We ran r²SCAN+rVV10 on rhombohedral F30MgSr6Th6 in R-3 and found that its net spin moment is 0.00 μB per atom.